{"formula": "Ta5C3P2", "sg": "R-3m", "case": "-3% uniaxial strain along [0001]", "xc": "r²SCAN", "computed band-gap energy [eV]": 0.0}
{"formula": "Mg2SiO4", "sg": "P-3m1", "case": "-2.4% biaxial strain in the (0001) plane, other dimensions held", "xc": "HSE06", "computed band-gap energy [eV]": 7.0, "experiment": "unstrained Mg2SiO4 (forsterite, Pnma): band gap 8.7 eV (300 K, normal-incidence specular reflectance)"}
{"formula": "monoclinic InGaAl2BP5", "sg": "#8", "xc": "vdW-DF2", "computed band-gap energy [eV]": 0.9}
{"formula": "rhombohedral Cd6BeS3Te4", "sg": "#160", "xc": "r²SCAN", "computed band-gap energy [eV]": 0.5}
{"formula": "orthorhombic W2Pd2AgAu", "sg": "#74", "case": "at 12 GPa", "xc": "LDA", "computed band-gap energy [eV]": 0.0}
{"formula": "monoclinic Ti2Nb4Ni9", "sg": "#12", "xc": "HSE12s", "computed band-gap energy [eV]": 0.0}
{"formula": "cubic ZrTe", "sg": "#225", "xc": "HSE06", "computed band-gap energy [eV]": 0.0}
{"formula": "Ac2O3", "sg": "P-3m1", "case": "-3% biaxial strain in the (0001) plane, other dimensions held", "xc": "HSE06", "computed band-gap energy [eV]": 5.1}
{"formula": "Mg2SnSiN4", "sg": "I-42m", "xc": "DD-PBE0", "computed band-gap energy [eV]": 2.9}
{"formula": "Co4Pt3Mn2", "sg": "C2/m", "case": "-3.6% biaxial strain in the (001) plane, other dimensions held", "xc": "HSE06", "computed band-gap energy [eV]": 0.0}
{"formula": "BaCa2Zn11", "sg": "Immm", "case": "+3.38% shear strain between [001] and [100]", "xc": "PBEsol", "computed band-gap energy [eV]": 0.0}
{"formula": "triclinic C6H6GaIO2", "sg": "#2", "xc": "HSE06+D3", "computed band-gap energy [eV]": 4.3}